Relaxed structures from a DFT study of Bi on Al's site in InAl3P4 (P-43m)

They can include metastable forms and reference structures, such as a clean host or a free molecule. Learned potentials proposed many of the starting structures, and made any amorphous part.

A periodic cell (Al17BiIn6P24, charge +2), relaxed in r2SCAN:
48
Lattice="-5.5794 -5.5794 5.5794 -5.5794 5.5794 5.5794 -5.5794 0 -11.1589" pbc="T T T"
P -7.16 1.316 -6.891
Al -8.321 -2.737 -5.631
In -5.518 -0.06 -5.512
Al -8.421 2.842 -5.528
P -9.58 -4.265 -4.268
P -7.039 -1.475 -4.101
P -9.718 1.451 -4.112
Bi -11.16 -2.799 -2.791
Al -2.79 -0.017 -2.79
Al -8.307 0.056 -2.822
Al -11.16 2.801 -2.79
Al -5.572 2.781 -2.776
P -7.029 -4.119 -1.453
P -4.12 -1.454 -1.454
P -12.604 1.452 -1.467
P -9.702 4.107 -1.452
P -7.021 1.466 -1.435
P -9.583 -1.328 -1.322
In -5.568 -0.011 -0.007
Al -8.362 2.789 0.01
Al -8.311 -2.836 0.061
In -11.195 0.066 0.069
P -9.699 -4.123 1.476
P -12.599 -1.465 1.465
P -7.023 -1.439 1.465
P -9.688 1.473 1.475
P -4.132 1.46 1.453
P -7.04 4.127 1.453
Al -2.844 -0.045 2.732
Al -5.59 -2.797 2.775
Al -13.898 -0.047 2.849
Al -8.371 -0.003 2.79
Al -11.143 2.788 2.811
Al -5.597 2.788 2.768
P -7.042 -4.122 4.104
P -4.143 -1.464 4.116
P -9.718 -1.44 4.114
P -7.054 1.474 4.103
P -4.124 4.104 4.102
Al -8.43 -2.836 5.519
In -5.549 0.067 5.508
In -5.647 5.519 5.513
In -11.171 -0.01 5.584
Al -8.379 2.789 5.57
P -7.158 -1.327 6.901
P -9.721 1.466 7.015
P -7.04 4.107 7.035
Al -8.435 0.055 8.403

A periodic cell (Al17BiIn6P24), relaxed in r2SCAN:
48
Lattice="-5.5794 -5.5794 5.5794 -5.5794 5.5794 5.5794 -5.5794 0 -11.1589" pbc="T T T"
P -9.73 -1.528 -6.995
P -7.248 1.225 -6.844
Al -8.302 -2.806 -5.591
In -5.549 -0.063 -5.523
Al -8.43 2.769 -5.539
P -9.511 -4.32 -4.269
P -7.023 -1.489 -4.073
P -9.72 1.443 -4.072
P -12.615 4.114 -4.106
Bi -11.171 -2.788 -2.758
Al -2.787 -0.029 -2.785
Al -8.28 0.058 -2.774
Al -11.159 2.789 -2.774
P -12.587 1.439 -1.472
P -9.688 4.113 -1.456
P -7.018 -4.148 -1.437
P -4.118 -1.462 -1.433
P -6.972 1.505 -1.448
P -9.462 -1.275 -1.262
In -5.583 -0.013 0.005
Al -8.354 2.792 0
Al -8.279 -2.797 0.063
In -11.147 0.038 0.051
P -12.577 -1.513 1.429
P -9.668 -4.14 1.451
P -7.002 -1.441 1.518
P -4.123 1.436 1.458
P -9.687 1.493 1.484
P -7.024 4.122 1.451
Al -11.111 -2.794 2.759
Al -5.608 -2.81 2.836
Al -13.864 -0.073 2.802
Al -2.868 -0.082 2.795
Al -8.353 0.028 2.799
Al -11.146 2.777 2.836
Al -5.575 2.782 2.765
P -7.058 -4.152 4.138
P -9.707 -1.439 4.075
P -7.023 1.488 4.119
P -4.117 4.09 4.098
Al -8.435 -2.807 5.531
In -5.59 5.522 5.545
In -11.13 -0.016 5.59
In -5.556 0.035 5.551
Al -8.363 2.787 5.596
P -7.252 -1.28 6.853
P -9.739 1.494 7.046
Al -8.433 0.049 8.378

A periodic cell (Al17BiIn6P24, charge -2), relaxed in r2SCAN with forces of up to 0.12 eV/Å left:
48
Lattice="-5.5794 -5.5794 5.5794 -5.5794 5.5794 5.5794 -5.5794 0 -11.1589" pbc="T T T"
P -7.362 1.221 -6.855
Al -8.298 -2.775 -5.635
In -5.559 0.017 -5.613
Al -8.446 2.795 -5.568
P -9.406 -4.394 -4.411
P -7.013 -1.46 -4.112
P -9.739 1.474 -4.118
Al -5.579 -2.784 -2.765
Al -2.797 -0.014 -2.769
Al -8.275 0.127 -2.83
Al -11.149 2.783 -2.788
Bi -10.689 -3.187 -2.391
P -7.016 -4.135 -1.456
P -12.601 1.462 -1.513
P -6.953 1.535 -1.475
P -9.687 4.099 -1.466
P -4.134 -1.452 -1.429
P -9.381 -1.106 -1.231
Al -8.361 -2.801 -0.012
In -5.627 -0.015 0.002
In -11.182 0.068 0.016
Al -8.367 2.775 -0.014
P -12.556 -1.521 1.418
P -4.162 1.436 1.435
P -9.676 -4.148 1.455
P -7.034 -1.465 1.504
P -1.482 -1.452 1.478
P -9.703 1.494 1.483
P -7.037 4.125 1.459
Al -11.084 -2.783 2.755
Al -5.63 -2.802 2.839
Al -2.927 -0.072 2.791
Al -13.881 -0.05 2.784
Al -8.356 0.024 2.797
Al -5.587 2.773 2.779
P -9.69 -1.428 4.107
P -7.033 1.469 4.144
P -4.157 4.119 4.085
P -7.09 -4.124 4.155
P -4.199 -1.511 4.162
In -5.629 5.541 5.539
Al -8.401 -2.727 5.614
In -11.148 -0.005 5.58
In -5.642 -0.039 5.636
Al -8.385 2.793 5.597
P -7.136 -1.423 7.047
P -9.758 1.496 7.045
Al -8.418 0.012 8.315

A periodic cell (Al17BiIn6P24, charge -1, atomic moments summing to 0.3 μB), relaxed in r2SCAN:
48
Lattice="-5.5794 -5.5794 5.5794 -5.5794 5.5794 5.5794 -5.5794 0 -11.1589" pbc="T T T"
P -7.044 -1.465 -9.678
P -9.752 -1.534 -6.977
P -7.297 1.2 -6.837
Al -8.293 -2.81 -5.59
In -5.551 -0.044 -5.553
Al -8.432 2.767 -5.543
P -9.439 -4.373 -4.297
P -7.01 -1.477 -4.084
P -9.724 1.451 -4.079
Bi -11.14 -2.907 -2.767
Al -2.784 -0.019 -2.781
Al -8.272 0.077 -2.784
Al -11.153 2.783 -2.777
P -12.582 1.448 -1.474
P -6.959 1.514 -1.455
P -9.675 4.11 -1.461
P -7.011 -4.14 -1.441
P -4.116 -1.455 -1.434
P -9.451 -1.253 -1.299
Al -8.295 -2.775 0.036
In -11.136 0.03 0.024
In -5.587 -0.012 0.004
Al -8.352 2.789 -0.001
P -9.661 -4.141 1.434
P -12.553 -1.525 1.415
P -7.01 -1.437 1.513
P -4.132 1.436 1.463
P -9.69 1.486 1.477
P -7.026 4.129 1.457
Al -11.098 -2.794 2.751
Al -5.627 -2.8 2.847
Al -13.834 -0.084 2.798
Al -2.894 -0.09 2.803
Al -8.358 0.023 2.8
Al -11.144 2.785 2.823
Al -5.579 2.783 2.775
P -9.707 -1.438 4.085
P -7.03 1.485 4.127
P -4.13 4.097 4.103
P -7.066 -4.143 4.165
Al -8.428 -2.775 5.567
In -11.132 -0.014 5.59
In -5.581 0.025 5.576
Al -8.369 2.789 5.603
In -5.59 5.533 5.564
P -7.261 -1.263 6.905
P -9.76 1.509 7.055
Al -8.448 0.07 8.382

A periodic cell (Al17BiIn6P24, charge +1, atomic moments summing to 0.5 μB), relaxed in r2SCAN:
48
Lattice="-5.5794 -5.5794 5.5794 -5.5794 5.5794 5.5794 -5.5794 0 -11.1589" pbc="T T T"
P -7.203 1.28 -6.869
Al -8.308 -2.763 -5.618
In -5.532 -0.053 -5.523
Al -8.426 2.816 -5.539
P -9.533 -4.298 -4.286
P -7.031 -1.474 -4.091
P -9.718 1.454 -4.099
P -12.618 4.118 -4.118
Bi -11.154 -2.791 -2.784
Al -5.566 -2.787 -2.758
Al -2.786 -0.014 -2.79
Al -8.296 0.064 -2.802
Al -11.156 2.803 -2.788
P -12.596 1.456 -1.479
P -9.692 4.118 -1.46
P -7.027 -4.123 -1.448
P -4.118 -1.448 -1.447
P -6.997 1.492 -1.448
P -9.524 -1.289 -1.29
In -5.575 -0.002 -0.003
Al -8.358 2.797 0.001
Al -8.298 -2.809 0.061
In -11.178 0.064 0.058
P -12.587 -1.484 1.443
P -4.124 1.457 1.449
P -7.031 4.132 1.448
P -9.682 -4.127 1.461
P -7.014 -1.431 1.488
P -9.69 1.494 1.476
Al -11.13 -2.789 2.777
Al -5.597 -2.791 2.802
Al -13.879 -0.053 2.82
Al -2.853 -0.053 2.761
Al -8.365 0.022 2.789
Al -5.584 2.792 2.76
P -7.049 -4.125 4.116
P -4.146 -1.483 4.138
P -9.714 -1.43 4.091
P -7.043 1.494 4.103
P -4.121 4.106 4.093
Al -8.431 -2.808 5.52
In -5.556 0.066 5.521
In -5.623 5.527 5.522
In -11.154 -0.004 5.581
Al -8.373 2.798 5.58
P -7.203 -1.293 6.871
P -9.732 1.49 7.027
Al -8.434 0.061 8.382

A periodic cell (Al17BiIn6P24, charge -1, atomic moments summing to 0.4 μB), relaxed in r2SCAN with forces of up to 0.18 eV/Å left:
48
Lattice="-5.5794 -5.5794 5.5794 -5.5794 5.5794 5.5794 -5.5794 0 -11.1589" pbc="T T T"
P -7.22 1.194 -6.922
Al -8.311 -2.847 -5.593
In -5.539 -0.089 -5.599
Al -8.397 2.74 -5.603
P -9.54 -4.306 -4.219
P -7.001 -1.499 -4.125
P -9.71 1.418 -4.127
Al -2.768 -0.031 -2.826
Al -8.249 0.051 -2.826
Al -11.146 2.767 -2.812
Bi -11.266 -2.58 -2.742
P -4.101 -1.47 -1.476
P -12.579 1.421 -1.497
P -6.94 1.5 -1.494
P -9.662 4.083 -1.505
P -9.348 -1.253 -1.271
Al -8.24 -2.82 0.026
In -11.114 -0.008 -0.019
In -5.573 -0.023 -0.034
Al -8.334 2.77 -0.04
P -9.651 -4.165 1.392
P -12.557 -1.531 1.369
P -4.117 1.414 1.427
P -9.68 1.477 1.439
P -7.006 4.114 1.406
P -6.981 -1.45 1.489
Al -11.096 -2.809 2.696
Al -13.853 -0.096 2.74
Al -5.567 2.774 2.73
Al -5.606 -2.816 2.811
Al -2.856 -0.122 2.765
Al -8.347 0.022 2.754
Al -11.13 2.768 2.79
P -9.708 -1.456 4.015
P -7.044 -4.172 4.118
P -4.144 -1.553 4.145
P -12.574 1.409 4.093
P -7.019 1.482 4.073
P -4.115 4.083 4.074
Al -8.451 -2.825 5.477
In -11.111 -0.025 5.542
In -5.565 0.006 5.51
Al -8.361 2.769 5.56
In -5.557 5.521 5.553
P -7.342 -1.23 6.747
P -9.748 1.49 7.017
P -7.026 4.087 7.014
Al -8.432 0.038 8.348

A periodic cell (Al17BiIn6P24, charge -2), relaxed in r2SCAN with forces of up to 0.11 eV/Å left:
48
Lattice="-5.5794 -5.5794 5.5794 -5.5794 5.5794 5.5794 -5.5794 0 -11.1589" pbc="T T T"
P -9.71 -1.562 -6.969
P -7.241 1.177 -6.858
In -5.528 -0.099 -5.582
Al -8.393 2.752 -5.573
Al -8.328 -2.863 -5.507
P -9.604 -4.217 -4.095
P -6.988 -1.487 -4.083
P -9.72 1.412 -4.077
P -12.594 4.089 -4.125
Al -8.254 0.039 -2.777
Al -2.749 -0.042 -2.801
Al -11.151 2.78 -2.766
Al -13.953 -0.005 -2.746
Bi -11.559 -2.329 -2.474
P -6.928 1.493 -1.464
P -9.643 4.084 -1.479
P -4.086 -1.48 -1.445
P -12.586 1.465 -1.441
P -9.311 -1.264 -1.213
In -11.143 -0.052 -0.026
In -5.562 -0.029 -0.005
Al -8.329 2.757 -0.014
Al -8.219 -2.835 0.054
In -16.659 -0.021 0.051
P -9.641 -4.176 1.422
P -12.575 -1.525 1.428
P -6.992 4.106 1.424
P -6.962 -1.462 1.522
P -4.101 1.408 1.457
P -9.687 1.469 1.457
Al -11.101 -2.814 2.714
Al -13.873 -0.055 2.745
Al -2.837 -0.139 2.802
Al -8.341 0.02 2.766
Al -11.122 2.762 2.819
Al -5.562 2.776 2.76
Al -5.589 -2.818 2.851
P -9.702 -1.471 4.02
P -7.021 -4.195 4.142
P -12.548 1.397 4.133
P -7.012 1.475 4.094
P -4.131 4.085 4.115
Al -8.446 -2.852 5.47
In -5.555 -0.006 5.541
In -11.071 -0.028 5.575
Al -8.347 2.757 5.595
P -7.399 -1.205 6.691
P -9.72 1.48 7.075

A periodic cell (Al17BiIn6P24, charge -2), relaxed in r2SCAN:
48
Lattice="-5.5794 -5.5794 5.5794 -5.5794 5.5794 5.5794 -5.5794 0 -11.1589" pbc="T T T"
Al -8.404 -0.073 -8.291
P -9.686 -1.563 -6.984
P -7.109 1.345 -7.043
Al -8.275 -2.847 -5.568
In -11.123 -0.056 -5.553
In -5.605 -0.016 -5.63
Al -8.357 2.699 -5.635
In -11.153 5.482 -5.552
P -9.467 -4.368 -4.259
P -6.944 -1.516 -4.105
P -9.692 1.469 -4.131
P -12.631 4.08 -4.083
Bi -10.627 -2.292 -2.972
Al -8.356 -0.059 -2.865
Al -2.785 -0.057 -2.772
Al -11.119 2.772 -2.799
P -12.543 1.402 -1.493
P -6.982 1.468 -1.52
P -7.005 -4.175 -1.442
P -4.11 -1.473 -1.395
P -9.673 4.084 -1.443
P -9.176 -1.12 -0.983
In -5.628 -0.016 0.006
Al -8.331 2.743 -0.016
Al -8.228 -2.865 0.144
In -11.134 -0.006 0.057
P -9.672 -4.201 1.45
P -12.556 -1.56 1.405
P -7.015 4.097 1.449
P -4.137 1.385 1.474
P -9.669 1.471 1.505
P -6.946 -1.492 1.588
Al -11.095 -2.816 2.754
Al -13.855 -0.134 2.788
Al -8.329 0.005 2.818
Al -11.106 2.77 2.844
Al -5.566 2.754 2.777
Al -5.57 -2.85 2.896
P -9.694 -1.473 4.077
P -6.996 1.456 4.141
P -4.115 4.078 4.101
P -7.05 -4.203 4.175
Al -8.442 -2.85 5.56
In -11.116 -0.041 5.585
Al -8.353 2.748 5.609
P -7.292 -1.339 6.857
P -9.736 1.463 7.063
Al -8.407 0 8.364

A periodic cell (Al35BiIn12P48, charge +2), relaxed in r2SCAN:
96
Lattice="5.5794 11.1589 5.5794 5.5794 5.5794 -11.1589 -5.5794 11.1589 -5.5794" pbc="T T T"
P 1.459 15.266 -12.61
Al 2.801 13.944 -11.147
In 0.062 16.674 -11.085
Al 2.853 19.478 -11.092
P 3.999 9.846 -9.86
P 1.44 12.626 -9.714
P 7.043 12.627 -9.693
P -1.469 15.265 -9.695
P 4.125 15.283 -9.704
P 1.465 18.192 -9.677
P 4.142 20.879 -9.693
Bi 5.579 8.379 -8.371
Al 0.003 13.949 -8.362
Al 5.58 13.961 -8.368
Al 2.8 16.722 -8.35
Al 5.579 19.512 -8.37
Al 2.784 22.306 -8.353
Al 5.581 25.091 -8.368
Al 2.73 11.212 -8.33
Al 0.001 19.525 -8.35
P -1.446 12.598 -7.054
P 1.456 9.699 -7.032
P 4.114 12.63 -7.043
P 1.452 15.276 -7.03
P 7.034 15.282 -7.032
P 4.116 18.199 -7.037
P 1.452 20.856 -7.028
P 7.017 20.875 -7.045
P 4.116 23.776 -7.042
P 4.008 6.901 -6.905
P 7.158 9.842 -6.883
In 0.011 11.174 -5.572
Al 8.358 13.941 -5.586
Al -2.728 13.985 -5.634
Al 2.785 13.958 -5.569
In 0.007 16.747 -5.588
In 5.565 16.733 -5.588
Al 2.787 19.524 -5.576
Al 8.306 19.476 -5.642
In 5.559 22.318 -5.578
Al 2.785 25.094 -5.581
Al 2.736 8.407 -5.517
In 5.518 11.241 -5.502
P -4.006 12.476 -4.252
P 1.445 7.022 -4.105
P -1.442 9.694 -4.145
P 4.125 9.698 -4.109
P 1.467 12.613 -4.117
P 7.048 12.632 -4.092
P -1.449 15.28 -4.124
P 4.127 15.281 -4.123
P 9.704 15.265 -4.126
P 1.464 18.182 -4.126
P 7.034 18.19 -4.12
P 4.126 20.853 -4.124
Al 2.799 5.577 -2.787
Al 0.005 8.376 -2.787
Al 2.785 11.157 -2.775
Al 0.012 13.945 -2.789
Al 5.563 13.95 -2.775
Al 2.79 16.728 -2.79
Al 8.312 16.672 -2.833
Al -2.724 16.792 -2.827
Al 0.013 19.523 -2.813
Al 5.574 19.525 -2.789
Al 2.789 22.307 -2.803
Al -2.729 11.094 -2.742
P 1.457 4.118 -1.463
P 4.115 7.035 -1.457
P -1.477 7.053 -1.485
P 1.452 9.701 -1.452
P -1.455 12.615 -1.459
P 4.116 12.612 -1.453
P 1.458 15.275 -1.459
P -1.436 18.213 -1.451
P 4.117 18.197 -1.466
P 1.469 20.846 -1.469
P 7.019 15.276 -1.435
In 0.061 5.663 -0.075
Al 2.798 8.378 -0.002
In 0.009 11.155 0.009
In 5.579 11.162 0
Al 2.788 13.944 0
In 0.019 16.739 -0.008
In 5.561 16.747 0
Al 2.788 19.514 -0.003
P 4.13 9.7 1.451
P 1.459 12.615 1.457
P 7.039 12.613 1.46
P 4.125 15.277 1.452
P 1.461 18.194 1.461
Al 2.781 11.141 2.773
Al 5.581 13.946 2.774
Al 2.79 16.726 2.776
P 4.113 12.615 4.098
In 5.519 11.092 5.503

A periodic cell (Al35BiIn12P48), relaxed in r2SCAN:
96
Lattice="5.5794 11.1589 5.5794 5.5794 5.5794 -11.1589 -5.5794 11.1589 -5.5794" pbc="T T T"
Al -0.002 13.953 -13.948
P 4.094 12.629 -12.628
P 1.452 15.295 -12.617
Al 2.783 13.955 -11.161
In -0.006 16.706 -11.118
Al 2.848 19.53 -11.114
P 3.923 9.876 -9.874
P 1.429 12.648 -9.719
P 7.041 12.619 -9.695
P -1.474 15.264 -9.68
P 4.122 15.283 -9.71
P 1.46 18.198 -9.708
P 7.035 18.182 -9.696
P 4.151 20.871 -9.67
P 7.033 23.779 -9.701
Bi 5.576 8.337 -8.358
Al 2.724 11.205 -8.367
Al 0 13.957 -8.381
Al 5.575 13.951 -8.371
Al 2.786 16.73 -8.374
Al 5.579 19.515 -8.368
Al 2.785 22.318 -8.358
P -1.423 12.607 -7.083
P 7.005 20.865 -7.066
P 1.449 9.698 -7.034
P 4.112 12.618 -7.044
P 1.455 15.28 -7.042
P 7.029 15.278 -7.033
P 4.118 18.184 -7.046
P 9.69 18.189 -7.038
P 1.45 20.855 -7.039
P 4.117 23.784 -7.038
P 7.241 9.898 -6.863
P 3.867 6.839 -6.838
In -0.011 5.582 -5.567
In -0.01 11.159 -5.584
Al -2.717 13.948 -5.638
Al 2.78 13.944 -5.581
Al 8.37 13.955 -5.576
In 0.007 16.738 -5.587
In 5.568 16.731 -5.581
Al 2.794 19.521 -5.592
Al 8.306 19.517 -5.625
In 5.575 22.322 -5.586
Al 2.707 8.364 -5.513
In 5.566 11.211 -5.538
P -3.894 12.427 -4.322
P 1.417 7.017 -4.067
P -1.42 9.658 -4.139
P 4.124 9.693 -4.134
P 1.457 12.602 -4.124
P 7.041 12.643 -4.091
P -1.448 15.284 -4.126
P 4.117 15.27 -4.128
P 9.7 15.292 -4.119
P 1.472 18.183 -4.138
P 7.025 18.184 -4.122
P 4.129 20.852 -4.138
Al 2.78 5.564 -2.778
Al -0.012 8.356 -2.767
Al 5.575 8.361 -2.791
Al -2.721 11.097 -2.795
Al 2.78 11.135 -2.791
Al 0.005 13.943 -2.796
Al 5.544 13.929 -2.774
Al 2.785 16.721 -2.793
Al 8.281 16.664 -2.783
Al -2.717 16.797 -2.793
Al 0.034 19.534 -2.816
Al 5.574 19.522 -2.79
Al 2.801 22.309 -2.804
P 4.117 7.03 -1.459
P -1.455 12.615 -1.462
P 4.091 12.597 -1.456
P 1.447 15.277 -1.451
P -1.412 18.248 -1.457
P 4.119 18.181 -1.468
P 1.478 20.842 -1.485
P 1.447 4.11 -1.445
P 1.449 9.694 -1.448
P 6.977 15.232 -1.43
In -0.004 22.276 -0.05
In 0.011 5.625 -0.035
Al 2.791 8.367 0.001
In 0.001 11.159 0
In 5.574 11.159 -0.009
Al 2.777 13.94 0.006
Al 8.358 13.935 0.011
In -0.002 16.745 -0.001
Al 2.793 19.512 -0.008
P 4.131 9.698 1.448
P 7.027 12.602 1.461
P 4.116 15.271 1.457
Al 2.79 11.141 2.786
Al 5.573 13.939 2.791
Al 2.784 16.732 2.779

A periodic cell (Al35BiIn12P48, charge -1, atomic moments summing to 0.5 μB), relaxed in r2SCAN with forces of up to 0.12 eV/Å left:
96
Lattice="5.5794 11.1589 5.5794 5.5794 5.5794 -11.1589 -5.5794 11.1589 -5.5794" pbc="T T T"
P 4.104 12.603 -12.599
P 1.432 15.302 -12.625
In 0.007 11.168 -11.17
Al 2.774 13.958 -11.181
In -0.05 16.762 -11.182
In 5.572 22.326 -11.153
Al 2.767 8.388 -11.135
In 5.525 11.123 -11.115
Al 2.832 19.541 -11.125
P 4.033 9.715 -9.702
P 1.46 12.636 -9.729
P -1.467 15.27 -9.691
P 4.119 15.285 -9.722
P 1.436 18.203 -9.724
P 7.04 18.181 -9.695
P 4.166 20.859 -9.662
P 7.038 23.774 -9.696
Al 2.746 11.144 -8.402
Al -2.769 11.165 -8.384
Al 5.567 13.941 -8.378
Al 0.031 13.963 -8.423
Al 2.776 16.743 -8.397
Al 8.37 16.721 -8.363
Al 5.6 19.521 -8.356
Al 2.791 22.314 -8.368
Al 8.362 22.308 -8.36
Al 5.574 25.11 -8.371
Bi 5.938 8.083 -8.123
P -1.389 12.63 -7.121
P 4.089 12.613 -7.062
P 1.458 15.289 -7.057
P 4.111 18.191 -7.061
P 1.409 9.716 -7.033
P 7.021 15.269 -7.035
P 9.681 18.2 -7.03
P 1.443 20.863 -7.042
P 7.029 20.853 -7.035
P 4.112 23.782 -7.036
P 3.789 6.872 -6.871
P 7.324 10.004 -6.816
Al -2.704 13.968 -5.693
Al 2.78 2.788 -5.569
In -0.002 5.582 -5.569
Al -2.776 8.354 -5.573
In -0.044 11.162 -5.579
In 5.548 11.219 -5.558
Al 2.768 13.939 -5.596
Al 8.373 13.954 -5.575
In 0.008 16.744 -5.603
In 5.547 16.726 -5.591
Al 2.794 19.527 -5.599
Al 2.671 8.369 -5.534
P -3.794 12.368 -4.446
P 1.416 7.013 -4.063
P -1.406 9.636 -4.111
P 4.103 9.697 -4.146
P 1.436 12.611 -4.132
P 7.034 12.639 -4.094
P -1.452 15.297 -4.142
P 4.104 15.257 -4.131
P 9.697 15.3 -4.118
P 1.477 18.181 -4.147
P 7.001 18.174 -4.137
P 4.127 20.859 -4.145
Al 2.78 5.561 -2.785
Al 5.568 8.371 -2.804
Al -2.742 11.103 -2.808
Al 2.762 11.138 -2.803
Al -0.008 13.949 -2.795
Al 5.54 13.92 -2.776
Al 2.785 16.719 -2.793
Al 8.257 16.676 -2.782
Al -2.699 16.842 -2.805
Al 0.063 19.547 -2.818
Al 5.568 19.519 -2.794
Al -0.007 8.323 -2.747
P 4.113 7.039 -1.468
P 1.446 9.69 -1.451
P -1.467 12.618 -1.47
P 4.081 12.591 -1.462
P 1.443 15.279 -1.452
P 4.114 18.178 -1.464
P -1.382 18.275 -1.462
P 1.501 20.842 -1.487
P 1.431 4.132 -1.448
P 6.964 15.221 -1.435
In -0.009 22.277 -0.064
Al 2.782 8.364 -0.002
In -0.001 11.17 -0.012
In 5.568 11.163 -0.005
Al 2.778 13.942 0.005
P 1.447 7.033 1.446
P 4.13 9.692 1.454
P 7.027 12.61 1.46
P 4.114 15.276 1.458
Al 5.572 13.941 2.797

A periodic cell (Al35BiIn12P48, charge +1, atomic moments summing to 0.5 μB), relaxed in r2SCAN:
96
Lattice="5.5794 11.1589 5.5794 5.5794 5.5794 -11.1589 -5.5794 11.1589 -5.5794" pbc="T T T"
P 4.099 12.63 -12.636
P 1.456 15.28 -12.613
Al 2.794 13.949 -11.154
In 0.029 16.688 -11.098
Al 2.851 19.504 -11.101
P 3.954 9.87 -9.875
P 1.437 12.638 -9.715
P -1.472 15.262 -9.685
P 4.127 15.282 -9.706
P 1.464 18.194 -9.69
P 4.149 20.875 -9.684
Bi 5.58 8.364 -8.367
Al 0.003 13.952 -8.372
Al 5.58 13.953 -8.368
Al 2.797 16.726 -8.36
Al -0.001 19.524 -8.36
Al 5.579 19.515 -8.37
Al 2.788 22.31 -8.356
Al 5.581 25.099 -8.367
Al 2.727 11.208 -8.349
P -1.433 12.603 -7.07
P 7.009 20.868 -7.055
P 1.454 9.699 -7.031
P 4.113 12.622 -7.043
P 1.454 15.277 -7.036
P 7.032 15.28 -7.031
P 4.119 18.194 -7.04
P 1.451 20.857 -7.032
P 4.118 23.778 -7.038
P 3.937 6.864 -6.867
P 7.204 9.874 -6.864
In -0.015 5.588 -5.573
In 0.003 11.169 -5.577
Al 8.365 13.949 -5.579
Al -2.721 13.964 -5.636
Al 2.785 13.952 -5.574
In 0.009 16.743 -5.586
In 5.569 16.733 -5.583
Al 2.79 19.523 -5.582
Al 8.307 19.498 -5.634
In 5.57 22.319 -5.58
Al 2.782 25.094 -5.575
Al 2.724 8.383 -5.515
In 5.543 11.224 -5.518
P -3.942 12.443 -4.293
P 1.432 7.02 -4.085
P -1.426 9.675 -4.144
P 4.121 9.696 -4.119
P 1.464 12.61 -4.119
P 7.046 12.635 -4.091
P -1.447 15.281 -4.127
P 4.124 15.277 -4.123
P 9.705 15.28 -4.121
P 1.468 18.183 -4.129
P 7.034 18.187 -4.12
P 4.13 20.852 -4.13
Al 2.792 5.572 -2.783
Al -0.003 8.365 -2.777
Al -2.721 11.092 -2.77
Al 2.782 11.148 -2.779
Al 0.008 13.944 -2.79
Al 5.557 13.939 -2.776
Al 2.789 16.725 -2.79
Al 8.297 16.666 -2.805
Al -2.72 16.791 -2.807
Al 0.024 19.527 -2.811
Al 5.577 19.523 -2.79
Al 2.797 22.308 -2.805
P 1.456 4.115 -1.453
P 4.117 7.034 -1.457
P -1.457 12.614 -1.46
P 4.107 12.607 -1.455
P 1.455 15.275 -1.455
P -1.426 18.229 -1.452
P 4.12 18.191 -1.467
P 1.477 20.843 -1.479
P 1.451 9.695 -1.449
P 6.996 15.254 -1.431
In 0.036 5.643 -0.055
Al 2.797 8.373 0.001
In 0.008 11.159 0.005
In 5.577 11.162 -0.003
Al 2.786 13.942 0.003
In 0.011 16.741 -0.006
Al 2.792 19.513 -0.004
P 1.466 7.04 1.465
P 4.134 9.699 1.453
P 1.46 12.611 1.462
P 7.034 12.609 1.462
P 4.123 15.275 1.456
P 1.459 18.195 1.459
Al 2.786 11.141 2.781
Al 5.579 13.943 2.784
Al 2.786 16.727 2.78
P 4.113 12.613 4.111
In 5.551 11.103 5.514

A periodic cell (Al17BiIn6P24, charge -1, atomic moments summing to 0.4 μB), relaxed in r2SCAN with forces of up to 0.13 eV/Å left:
48
Lattice="-5.5794 -5.5794 5.5794 -5.5794 5.5794 5.5794 -5.5794 0 -11.1589" pbc="T T T"
P -7.055 -1.462 -9.681
P -7.345 1.202 -6.843
Al -8.295 -2.797 -5.611
In -11.17 0 -5.56
In -5.576 -0.02 -5.574
Al -8.443 2.778 -5.545
P -9.444 -4.378 -4.354
P -7.015 -1.473 -4.09
P -9.729 1.458 -4.084
Al -5.572 -2.79 -2.755
Al -2.794 -0.016 -2.788
Al -8.268 0.1 -2.795
Al -11.153 2.788 -2.781
Bi -10.974 -2.99 -2.629
P -7.028 -4.136 -1.451
P -12.583 1.452 -1.486
P -6.954 1.527 -1.46
P -9.689 4.118 -1.461
P -4.119 -1.455 -1.435
P -9.423 -1.19 -1.264
Al -8.307 -2.773 0.033
In -5.595 -0.011 -0.001
In -11.149 0.053 0.033
Al -8.359 2.791 -0.006
P -9.676 -4.138 1.427
P -12.558 -1.518 1.417
P -4.138 1.435 1.449
P -7.01 -1.44 1.512
P -9.69 1.495 1.486
P -7.029 4.126 1.458
Al -11.091 -2.784 2.754
Al -5.626 -2.809 2.839
Al -13.863 -0.071 2.784
Al -2.916 -0.093 2.795
Al -8.352 0.025 2.804
Al -5.577 2.777 2.774
P -9.695 -1.433 4.1
P -7.023 1.475 4.136
P -4.131 4.103 4.09
P -7.077 -4.143 4.153
P -4.187 -1.534 4.173
In -5.611 5.521 5.54
Al -8.411 -2.767 5.581
In -11.147 -0.01 5.583
Al -8.373 2.786 5.599
P -7.186 -1.346 6.972
P -9.753 1.493 7.049
Al -8.425 0.044 8.361

A periodic cell (Al17BiIn6P24, charge +2), relaxed in HSE06 with forces of up to 0.16 eV/Å left:
48
Lattice="-5.5794 -5.5794 5.5794 -5.5794 5.5794 5.5794 -5.5794 0 -11.1589" pbc="T T T"
P -7.134 1.337 -6.915
Al -8.323 -2.743 -5.623
In -5.519 -0.061 -5.519
Al -8.419 2.837 -5.534
P -9.605 -4.244 -4.243
P -7.039 -1.47 -4.101
P -9.716 1.451 -4.115
Bi -11.16 -2.791 -2.792
Al -2.791 -0.014 -2.79
Al -8.316 0.054 -2.818
Al -11.161 2.797 -2.79
Al -5.57 2.786 -2.779
P -4.122 -1.452 -1.451
P -12.606 1.451 -1.462
P -9.701 4.108 -1.457
P -7.033 -4.124 -1.448
P -7.023 1.467 -1.444
P -9.607 -1.346 -1.338
In -5.577 -0.011 -0.008
Al -8.362 2.788 0.009
Al -8.317 -2.834 0.059
In -11.195 0.061 0.068
P -4.13 1.455 1.45
P -9.703 -4.127 1.47
P -12.604 -1.466 1.46
P -7.028 -1.44 1.464
P -9.694 1.473 1.472
P -7.039 4.13 1.45
Al -2.84 -0.043 2.738
Al -5.593 -2.794 2.778
Al -13.9 -0.044 2.843
Al -8.37 0.003 2.789
Al -11.147 2.787 2.814
Al -5.597 2.786 2.764
P -7.039 -4.126 4.11
P -4.136 -1.467 4.12
P -9.711 -1.442 4.115
P -7.048 1.473 4.109
P -4.123 4.106 4.1
Al -8.425 -2.834 5.523
In -5.544 0.061 5.51
In -5.641 5.519 5.516
In -11.163 -0.011 5.584
Al -8.38 2.789 5.573
P -7.135 -1.344 6.918
P -9.721 1.466 7.023
P -7.039 4.111 7.036
Al -8.428 0.054 8.399
